r²SCAN run on Mg2CdO3 in P-3m1 (remark: without LO-TO splitting) finished: maximum zone-center phonon frequency (no LO-TO splitting) = 600 cm-1